Within rev-vdW-DF2, the (CH3)3CNH2 adsorbate on the Rh(111) slab with a pre-existing adlayer of 1.9 Cp rings/nm² (1.57 nm² cell) is found to have a total net Bader charge summed over the adsorbate atoms of 0.13 e, a work-function difference between the surface with and without the adsorbate of -0.44 eV and an ω_max of the adsorbate (harmonic) of 3324 cm^-1.

Within rev-vdW-DF2, chd adsorbed on Ru(0001) precovered with 3.1 Me-amd per nm² (1.59 nm² cell, Me-amd: N,N'-dimethylacetamidinate, chd: 1,3-cyclohexadiene) is found to have a total net Bader charge summed over the adsorbate atoms of 0.00 e, a work-function difference between the surface with and without the adsorbate of 0.05 eV and an ω_max of the adsorbate (harmonic) of 3084 cm^-1.

Within rev-vdW-DF2, CCHCHCCCHCHC adsorbed on the Ir (100) facet is found to have a total net Bader charge summed over the adsorbate atoms of -0.98 e, a Δφ on adsorption at 1.19 nm² per adsorbate of -1.06 eV and an ω_max of the adsorbate (harmonic) of 3077 cm^-1.

Within rev-vdW-DF2, SiH2Cl adsorbed on Ru/Si-terminated CsCl-type RuSi(110) precovered with 12.3 O per nm² (0.97 nm² cell) (remark: the surface itself rearranges; the layer rearranges into a lower form than its reference; the search may have missed a lower arrangement of the layer; may include a further rebuilding of the surface) is found to have a total net Bader charge summed over the adsorbate atoms of 0.12 e, a work-function difference between the surface with and without the adsorbate of 0.10 eV and an ω_max of the adsorbate (harmonic) of 2145 cm^-1.

Within rev-vdW-DF2, Co(CO)2(NO)/CoSi2(110) with mixed Co/Si termination is found to have a total net Bader charge summed over the adsorbate atoms of -1.70 e and a Δφ on adsorption at 1.21 nm² per adsorbate of 0.52 eV.

Within rev-vdW-DF2, adsorbed SiH2Cl2 on tetragonal WSi2(112) (Si termination, 14.5 F/nm² preadsorbed) (1.24 nm² cell) (remark: the surface itself rearranges; the layer rearranges into a lower form than its reference; the layer has a lower arrangement that the search missed; may include a further rebuilding of the surface) is found to have a total net Bader charge summed over the adsorbate atoms of 0.04 e, a work-function difference between the surface with and without the adsorbate of -0.22 eV and an ω_max of the adsorbate (harmonic) of 2238 cm^-1.

SiF3 adsorbed on Si-terminated IrSi(011) (b < a < c) precovered with 5.1 Cl nm⁻² (1.57 nm² cell) was studied in rev-vdW-DF2, where its total net Bader charge summed over the adsorbate atoms equals 0.26 e, its work-function difference between the surface with and without the adsorbate equals 0.15 eV and its ω_max of the adsorbate (harmonic) equals 880 cm^-1.

Within rev-vdW-DF2, CH3 adsorbed on aluminum-terminated Al3Ti(110) after deposition of 17.1 at./nm² of aluminum (1.4 nm² cell) is found to have a total net Bader charge summed over the adsorbate atoms of -0.70 e, a work-function difference between the surface with and without the adsorbate of 0.04 eV and an ω_max of the adsorbate (harmonic) of 3010 cm^-1.

Within r2SCAN+rVV10, SiMe3(NMe2) adsorbed on Si(100)-(2×1), with one Br on each dimer atom (coverage 0.85 per nm², intact) is found to have a q_ads (Bader, net) of 0.03 e and a change in vacuum level on adsorption of -0.24 eV.

MoF5 on Si-precovered Mo(110) (10.7 Si/nm²) (1.12 nm² cell) was studied in rev-vdW-DF2 (remark: a ligand has nearly left the adsorbed molecule), where its total net Bader charge summed over the adsorbate atoms equals -1.55 e, its work-function difference between the surface with and without the adsorbate equals 0.32 eV and its ω_max of the adsorbate (harmonic) equals 669 cm^-1.

Within rev-vdW-DF2, Cu(CF3C(O)CC(CF3)O) adsorbed on Al/Cu-terminated η2-CuAl(001) (axes b < c < a) is found to have a total net Bader charge summed over the adsorbate atoms of -2.36 e, a Δφ on adsorption at 1.48 nm² per adsorbate of 0.60 eV and an ω_max of the adsorbate (harmonic) of 1591 cm^-1.

atomic Cl adsorbate on Si-terminated TaSi2(10-12) with a preadsorbed Si density of 15.7 per nm² (1.53 nm² cell) was studied in rev-vdW-DF2 (remark: the surface itself rearranges; the layer rearranges into a lower form than its reference; an adsorbed state may be short-lived; the layer has a lower arrangement that the search missed; the layer is metastable), where its total net Bader charge summed over the adsorbate atoms equals -0.74 e, its work-function difference between the surface with and without the adsorbate equals 0.10 eV and its ω_max of the adsorbate (harmonic) equals 323 cm^-1.

SiH2Cl adsorbed on Si-terminated MnP-type RhSi(011) (axes b < a < c) precovered with 12.6 Si per nm² (1.58 nm² cell) was studied in rev-vdW-DF2 (remark: the search may have missed a lower arrangement of the layer), where its total net Bader charge summed over the adsorbate atoms equals -0.04 e, its work-function difference between the surface with and without the adsorbate equals 0.02 eV and its ω_max of the adsorbate (harmonic) equals 2155 cm^-1.